DFT results

Task: estimate the r²SCAN+U result for LaMnAlO4 (space group P1).
Answer: crystallographic density D_x 5.96 g/cm3 and E_hull (compound itself excluded from the hull) 57 meV atom⁻¹

Task: estimate the optB86b-vdW result for Sb2Se11W4 (space group R3).
Answer: crystallographic density D_x 7.19 g/cm3

Task: estimate the DFT (r2SCAN) result for CFeHoMnSi (space group C2/m).
Answer: crystallographic density D_x 7.70 g/cm3, E_hull (compound itself excluded from the hull) -8 meV atom⁻¹ and total density of states (TDOS) at E_F 0.44 per eV per atom

Q: What does DFT (r2SCAN) give for calcium copper nitride (Ca2Cu5N3) (space group Pmm2)?
A: The crystallographic density D_x is 4.94 g/cm3, the E_hull (compound itself excluded from the hull) is 47 meV atom⁻¹, the cohesion energy is 4.15 eV per atom and the total density of states (TDOS) at E_F is 0.12 per eV per atom.

Q: What does DFT (r2SCAN) give for strontium magnesium aluminum nitride (Sr2MgAlN3) (space group P2_12_12_1)?
A: The crystallographic density D_x is 4.28 g/cm3, the E_hull (compound itself excluded from the hull) is 24 meV atom⁻¹ and the cohesion energy is 4.39 eV per atom.

Q: What does DFT (r2SCAN) give for CaNi4Si4 (space group I4/m)?
A: The crystallographic density D_x is 4.93 g/cm3, the E_hull (compound itself excluded from the hull) is 44 meV atom⁻¹, the cohesion energy is 4.90 eV per atom and the total density of states (TDOS) at E_F is 0.16 per eV per atom.

Q: What does DFT (r2SCAN) give for gadolinium indium oxide (GdInO2) (space group P-1)?
A: The crystallographic density D_x is 7.66 g/cm3, the E_hull (compound itself excluded from the hull) is 69 meV atom⁻¹, the cohesion energy is 5.67 eV per atom and the total density of states (TDOS) at E_F is 0.09 per eV per atom.

Task: estimate the DFT (r2SCAN) result for strontium platinum arsenide (SrPtAs) (space group P6_3/mmc).
Answer: crystallographic density D_x 8.36 g/cm3, E_hull (compound itself excluded from the hull) 15 meV atom⁻¹, cohesion energy 4.60 eV per atom and total density of states (TDOS) at E_F 0.63 per eV per atom

Task: estimate the DFT (r2SCAN) result for indium carbide (In5C3) (space group Pma2).
Answer: crystallographic density D_x 6.25 g/cm3, cohesion energy 4.34 eV per atom and total density of states (TDOS) at E_F 0.28 per eV per atom

Task: estimate the DFT (r2SCAN) result for Sr9Ni2Pd19 (space group P-3m1).
Answer: crystallographic density D_x 8.26 g/cm3, E_hull (compound itself excluded from the hull) 34 meV atom⁻¹, cohesion energy 4.01 eV per atom and total density of states (TDOS) at E_F 0.33 per eV per atom

Q: What does DFT-PBEsol give for Z phase (CrNTa)?
A: The crystallographic density D_x is 12.58 g/cm3, the E_hull (compound itself excluded from the hull) is -1 meV atom⁻¹ and the total density of states (TDOS) at E_F is 0.33 per eV per atom.

Q: What does DFT (r2SCAN) give for Ca5GeP2 (space group P2_12_12_1)?
A: The crystallographic density D_x is 2.65 g/cm3, the E_hull (compound itself excluded from the hull) is 31 meV atom⁻¹ and the cohesion energy is 3.71 eV per atom.

Q: What does DFT (r2SCAN) give for Sc5Si6 (space group Cmmm)?
A: The crystallographic density D_x is 3.34 g/cm3, the E_hull (compound itself excluded from the hull) is 29 meV atom⁻¹, the cohesion energy is 5.13 eV per atom and the total density of states (TDOS) at E_F is 0.37 per eV per atom.

Q: What does DFT (r2SCAN) give for copper zinc oxide (Cu3Zn2O5) (space group I4/mmm)?
A: The crystallographic density D_x is 6.70 g/cm3, the E_hull (compound itself excluded from the hull) is 160 meV atom⁻¹, the cohesion energy is 3.84 eV per atom and the total density of states (TDOS) at E_F is 0.20 per eV per atom.

Task: estimate the r²SCAN+rVV10 result for Cu2CoSe3 (space group C2).
Answer: crystallographic density D_x 6.69 g/cm3, E_hull (compound itself excluded from the hull) 38 meV atom⁻¹, cohesion energy 3.81 eV per atom and total density of states (TDOS) at E_F 0.39 per eV per atom

Task: estimate the DFT (r2SCAN) result for aluminum molybdenum oxide (AlMo3O6) (space group P6_3/m).
Answer: crystallographic density D_x 5.38 g/cm3, E_hull (compound itself excluded from the hull) 351 meV atom⁻¹ and cohesion energy 5.65 eV per atom